formula	space group	system	method	remark	result
hexagonal Ba4Mg2RhCu	P-6m2, no. 187	-	HSE	-	density of states within about 0.4 eV of the Fermi level 0.702 states/eV per atom
Mn2CoIn	F-43m	-	GGA-PBEsol	doubtful	density of states within about 0.4 eV of the Fermi level 0.735 states/eV per atom; spin polarisation near the Fermi level 19.12 %; largest spin moment on one atom 3.102 μB
tetragonal Ta2AuAl	P4/mmm, no. 123	-	r²SCAN	-	density of states within about 0.4 eV of the Fermi level 0.507 states/eV per atom
trigonal Sc2HfN3	P-3m1, no. 164	V_{Sc} (q = 0) defect, calculated in a cell of 24 atoms	r²SCAN	-	density of states within about 0.4 eV of the Fermi level 0.102 states/eV per atom
tetragonal VRu4Si3	P4/mmm, no. 123	-	BEEF-vdW	-	density of states within about 0.4 eV of the Fermi level 0.508 states/eV per atom; spin polarisation near the Fermi level 56.76 %; largest spin moment on one atom 0.947 μB
monoclinic Mn3TeO8	P2, no. 3	V_{Mn} (q = 0) defect (site 3 of 3), calculated in a cell of 24 atoms	r²SCAN	-	density of states within about 0.4 eV of the Fermi level 0.086 states/eV per atom; spin polarisation near the Fermi level 98.25 %; net spin moment of the cell 15 μB; largest spin moment on one atom 2.716 μB
Sc5Se4	I4/m	-	HSE	-	density of states within about 0.4 eV of the Fermi level 0.650 states/eV per atom
monoclinic TiCu7Al5	C2, no. 5	V_{Al} (q = 0) defect (next to 5 Al, 8 Cu and 1 Ti), calculated in a cell of 26 atoms	HSE	-	density of states within about 0.4 eV of the Fermi level 0.329 states/eV per atom
monoclinic Ti2B3	C2/c, no. 15	-	HSE12	-	density of states within about 0.4 eV of the Fermi level 0.193 states/eV per atom
tetragonal Ra2YOsO6	I4/mmm, no. 139	-	GGA-PBEsol	not the ground state; doubtful: the moment doesn't fit the electron count, so bands are partly filled on this k-mesh	density of states within about 0.4 eV of the Fermi level 0.292 states/eV per atom; spin polarisation near the Fermi level 38.42 %; largest spin moment on one atom 1.371 μB
SrMg6AlIn	P4mm	-	HSE12	-	density of states within about 0.4 eV of the Fermi level 0.303 states/eV per atom
monoclinic PdSeI2	P2_1/m, no. 11	-	rev-vdW-DF2	-	density of states within about 0.4 eV of the Fermi level 0.310 states/eV per atom